Calculated properties

## rhombohedral V2Mg3O8 (space group #166)
RPA@r2SCAN results
formation energy from the elements: -2.73 eV atom⁻¹

## monoclinic HfSrBaSe4 (space group #6)
DFT-HSE06 results
formation energy from the elements: -1.88 eV atom⁻¹

## Hf5MoSi4 (space group P4/m)
mBEEF results
formation energy from the elements: -0.74 eV atom⁻¹

## BiSbSe2Te (space group P21/m)
LAK results
remark: doubtful: it includes the strain energy of another functional's geometry
formation energy from the elements: -0.15 eV atom⁻¹

## monoclinic SnPb4S5 (space group #12)
PET-OMAD-S (machine-learned potential) results
formation energy from the elements: -0.53 eV atom⁻¹

## trigonal Ag2CoRu (space group #164)
rSCAN results
remark: doubtful: it includes the strain energy of another functional's geometry
formation energy from the elements: 0.40 eV atom⁻¹

## orthorhombic Al5PAsSb3 (space group #44)
PET-OMAD-S (machine-learned potential) results
formation energy from the elements: -0.23 eV atom⁻¹

## monoclinic ZrCl2I2 (space group #15)
r2SCAN+D3(BJ) results
formation energy from the elements: -1.73 eV atom⁻¹

## monoclinic GaIn5N3PAs2 (space group #8)
MS-B86bl results
remark: doubtful: it includes the strain energy of another functional's geometry
formation energy from the elements: 0.13 eV atom⁻¹

## orthorhombic GaZnPu (space group #74)
DFT (LDA) results
remark: doubtful: it includes the strain energy of another functional's geometry
formation energy from the elements: -0.36 eV atom⁻¹

## orthorhombic Bi2GaZr3TaHf2 (space group #38)
SCAN results
formation energy from the elements: -0.43 eV atom⁻¹

## orthorhombic In2AsPS6 (space group #44)
DFT-r2SCAN results
formation energy from the elements: -0.23 eV atom⁻¹

## HfMoZr4N6 (space group Pm)
rev-vdW-DF2 results
remark: doubtful: it includes the strain energy of another functional's geometry
formation energy from the elements: -1.70 eV atom⁻¹

## Sc4RuCu2Ga (space group R-3m)
BEEF-vdW results
remark: doubtful: it includes the strain energy of another functional's geometry
formation energy from the elements: -0.48 eV atom⁻¹

## VSnS4 (space group C2/m), sheet, 1 layer
SevenNet-0 (machine-learned potential) results
remark: doubtful: it includes the strain energy of another functional's geometry
formation energy from the elements: -0.56 eV atom⁻¹

## monoclinic Y3La3P2S4 (space group #8)
DFT-r2SCAN results
formation energy from the elements: -2.23 eV atom⁻¹